First-principles data

MgAg2Cu [I4/mmm]; HSE06; elastic constant C13 74.76 GPa; elastic constant C33 90.81 GPa; elastic constant C44 51.38 GPa; Poisson's ratio (Hill average) 0.346; longitudinal speed of sound in a polycrystal 3.938 km/s; transverse speed of sound in a polycrystal 1.909 km/s
LiTiPtAl [F-43m]; PBEsol+DMFT; calculated band gap 0.9 eV
Lu3GaSiGe3O14 [C2/m]; WC (remark: doubtful: it includes the strain energy of another functional's geometry); formation energy -2.6 eV per atom
Ba2MgCd3Ge4 [C222], biaxial ε∥ = +1%, (001) plane; r2SCAN; energy relative to the unstrained cell 1.398 meV/atom; mean in-plane stress, positive in tension 0.824 GPa
ScNbB2 [Amm2]; SevenNet-l3i5 (machine-learned potential); volume 12 Å³ per atom
Sn4AsI5 [C2/m]; DSH; calculated band gap 0.8 eV
LaCd3Al2 [P6/mmm]; rev-vdW-DF2; elastic constant C33 105.9 GPa; elastic constant C44 25.30 GPa; Poisson's ratio (Hill average) 0.308; longitudinal speed of sound in a polycrystal 3.819 km/s; transverse speed of sound in a polycrystal 2.011 km/s; elastic Debye temperature 234.7 K
CuZnGe [F-43m]; SevenNet-l3i5 (machine-learned potential); longitudinal speed of sound in a polycrystal 3.910 km/s; transverse speed of sound in a polycrystal 1.441 km/s; elastic Debye temperature 191.5 K
TaAl4 [I4/m]; SOGGA; density of states within about 0.2 eV of the Fermi level 0.563 states/eV per atom
In2Ti2O7 [C2/m], -1% biaxial strain in the (001) plane; r2SCAN; calculated band gap 3.8 eV
Be2Zn3S2Se3 [R3m]; PBEsol; lowest optical phonon at the zone centre (negative if imaginary) 43.68 cm⁻¹
Sn8PbSi [I-4]; HSE06 (remark: without LO-TO splitting); highest zone-center phonon 320 cm⁻¹